DFT results

| Crystal | Symmetry | System | Theory | Remark | Result |
|---|---|---|---|---|---|
| ZnSe | F-43m | in tension along [110], other stresses relaxed | r²SCAN | - | volumetric strain at a tensile strain of 15% 4.3 %; volumetric strain at a tensile strain of 17.5% 4.5 %; volumetric strain at a tensile strain of 20% 4.6 %; volumetric strain at a tensile strain of 22.5% 4.5 %; volumetric strain at a tensile strain of 25% 4.3 %; volumetric strain at a tensile strain of 27.5% 4.0 % |
| AlN | P6_3mc | periodically ordered alloy containing 1 B_Al per 2 Al lattice sites, wurtzite structure, neutral AlBN2 cell of symmetry Cm, B fills whole (0001) planes, in shear on (10-10) along [-12-10], other stresses relaxed | r²SCAN | the cell distorts with no load, and only one orientation of that was followed; B has broken a bond, so the cell is no longer wurtzite | relative volume change at 1.4% shear strain 0.2 %; relative volume change at 3.5% shear strain 0.3 %; relative volume change at 7% shear strain 0.5 %; relative volume change at 10.5% shear strain 0.4 %; relative volume change at 12.2% shear strain 0.3 %; relative volume change at 14% shear strain 0.1 % |
| KTaO3 | Pm-3m | cubic perovskite structure, in shear on (001) along [110], other stresses relaxed | r²SCAN | - | relative volume change at 1.4% shear strain 0.0 %; relative volume change at 3.5% shear strain 0.0 % |
| BeTe | F-43m | in shear on (111) along [1-10], other stresses relaxed | r²SCAN | - | relative volume change at 1.4% shear strain 0.0 %; relative volume change at 3.5% shear strain 0.0 %; relative volume change at 7% shear strain 0.0 %; relative volume change at 10.5% shear strain 0.0 %; relative volume change at 14% shear strain 0.0 %; relative volume change at 17.5% shear strain -0.1 % |
| CdS | P6_3mc | wurtzite structure, in tension along [2-1-10], other stresses relaxed | r²SCAN | - | volumetric strain at a tensile strain of 1% 0.3 %; volumetric strain at a tensile strain of 2.5% 0.6 %; volumetric strain at a tensile strain of 5% 1.0 %; volumetric strain at a tensile strain of 7.5% 1.1 %; volumetric strain at a tensile strain of 10% 1.1 %; volumetric strain at a tensile strain of 12.5% 0.7 % |
| Pt | Fm-3m | in tension along [100], other stresses relaxed | r²SCAN | a lower, probably false magnetic state was set aside; past the first instability in r2SCAN | volumetric strain at a tensile strain of 37.5% 18.0 %; volumetric strain at a tensile strain of 40% 19.7 % |
| InAs | F-43m | in compression along [110], other stresses relaxed | r²SCAN | past the first instability in r2SCAN | change in volume when compressed to 14% strain -7.3 %; change in volume when compressed to 16% strain -8.4 %; change in volume when compressed to 18% strain -8.9 %; change in volume when compressed to 19% strain -8.8 %; change in volume when compressed to 20% strain -8.2 % |
| TaAl3 | I4/mmm | D022 structure, under a constant hydrostatic tension of 2 GPa, in tension along [100], other stresses relaxed, stress and strain counted from the hydrostatic state | r²SCAN | - | volumetric strain at a tensile strain of 1% 0.5 %; volumetric strain at a tensile strain of 2.5% 1.4 %; volumetric strain at a tensile strain of 5% 2.9 %; volumetric strain at a tensile strain of 7.5% 4.5 %; volumetric strain at a tensile strain of 10% 6.0 %; volumetric strain at a tensile strain of 12.5% 7.4 % |